Calculated properties

PBE gives hexagonal Mo₂RuN₃ (P-6m2) a computed bandgap of 0.0 eV.